{"compound": "Hf₃Zr₂SSe₉", "space_group": "P3m1", "system": "neutral selenium monovacancy (VSe) (site 8 of 9), 45-atom cell", "method": "r²SCAN+D3(BJ)", "average nearest-neighbor outward relaxation at the defect site [angstrom]": 0.377, "maximum change in position of a host atom [angstrom]": 0.396}
{"compound": "WPt₂Ni₂", "space_group": "C2/m", "system": "neutral tungsten monovacancy (VW), 30-atom cell", "method": "r²SCAN", "average nearest-neighbor outward relaxation at the defect site [angstrom]": 0.008, "maximum change in position of a host atom [angstrom]": 0.098}
{"compound": "Sr₂Pt₃AgSn₄", "space_group": "P-4m2", "system": "neutral silver antisite on the platinum site (AgPt) (4-fold site), 30-atom cell", "method": "r²SCAN", "average nearest-neighbor outward relaxation at the defect site [angstrom]": 0.119, "maximum change in position of a host atom [angstrom]": 0.121}
{"compound": "La₂Pd₄Ge₃Si", "space_group": "P-4m2", "system": "neutral palladium monovacancy (VPd) (site 1 of 3), 30-atom cell", "method": "r²SCAN", "average nearest-neighbor outward relaxation at the defect site [angstrom]": -0.015, "maximum change in position of a host atom [angstrom]": 0.069}
{"compound": "ZnGa2O4", "space_group": "Imma", "system": "neutral Ga vacancy (4-fold site), 28-atom cell", "method": "r²SCAN", "average nearest-neighbor outward relaxation at the defect site [angstrom]": 0.195, "maximum change in position of a host atom [angstrom]": 0.206}
{"compound": "CaCu₆O₈", "space_group": "Fm-3m", "system": "neutral oxygen monovacancy (VO), 30-atom cell", "method": "r²SCAN", "average nearest-neighbor outward relaxation at the defect site [angstrom]": 0.035, "maximum change in position of a host atom [angstrom]": 0.114}
{"compound": "SnGe₂", "space_group": "Pmm2", "system": "neutral germanium monovacancy (VGe) (site 8 of 8), 24-atom cell", "method": "r²SCAN", "average nearest-neighbor outward relaxation at the defect site [angstrom]": -0.383, "maximum change in position of a host atom [angstrom]": 0.531}
{"compound": "La₂Pd₄AuAl₃", "space_group": "P-4m2", "system": "neutral aluminum antisite on the lanthanum site (AlLa), 40-atom cell", "method": "r²SCAN", "average nearest-neighbor outward relaxation at the defect site [angstrom]": -0.070, "maximum change in position of a host atom [angstrom]": 0.318}
{"compound": "YMnAlS₄", "space_group": "Imma", "system": "neutral aluminum monovacancy (VAl), 28-atom cell", "method": "PBEsol", "remark": "not the ground state", "average nearest-neighbor outward relaxation at the defect site [angstrom]": 0.171, "maximum change in position of a host atom [angstrom]": 0.241}
{"compound": "ZrI₄", "space_group": "C2/c", "system": "neutral zirconium monovacancy (VZr), 40-atom cell", "method": "r²SCAN+D3(BJ)", "average nearest-neighbor outward relaxation at the defect site [angstrom]": -0.317, "maximum change in position of a host atom [angstrom]": 2.454}
{"compound": "Cu₃P", "space_group": "P6₃cm", "system": "neutral copper monovacancy (VCu) (site 3 of 4), 24-atom cell", "method": "r²SCAN", "average nearest-neighbor outward relaxation at the defect site [angstrom]": -0.074, "maximum change in position of a host atom [angstrom]": 0.444}
{"compound": "CaY₂AlO", "space_group": "P4/mmm", "system": "neutral calcium monovacancy (VCa), 30-atom cell", "method": "r²SCAN", "average nearest-neighbor outward relaxation at the defect site [angstrom]": 0.029, "maximum change in position of a host atom [angstrom]": 0.274}
{"compound": "NiSiP₂", "space_group": "P-4m2", "system": "neutral phosphorus antisite on the nickel site (PNi), 32-atom cell", "method": "r²SCAN", "average nearest-neighbor outward relaxation at the defect site [angstrom]": 0.074, "maximum change in position of a host atom [angstrom]": 0.188}
{"compound": "Ta3WMo4", "space_group": "P4/mmm", "system": "neutral Ta-on-Mo antisite (8-fold site), 32-atom cell", "method": "r²SCAN", "average nearest-neighbor outward relaxation at the defect site [angstrom]": 0.029, "maximum change in position of a host atom [angstrom]": 0.029}
{"compound": "RhPdNi₂Ge₂", "space_group": "P4mm", "system": "neutral germanium monovacancy (VGe) (next to 4 Ni, 1 Pd and 4 Rh), 24-atom cell", "method": "r²SCAN", "average nearest-neighbor outward relaxation at the defect site [angstrom]": -0.020, "maximum change in position of a host atom [angstrom]": 0.096}
{"compound": "CsRb₂Ag₃As₂", "space_group": "R-3m", "system": "neutral rubidium antisite on the cesium site (RbCs), 32-atom cell", "method": "r²SCAN", "average nearest-neighbor outward relaxation at the defect site [angstrom]": -0.007, "maximum change in position of a host atom [angstrom]": 0.014}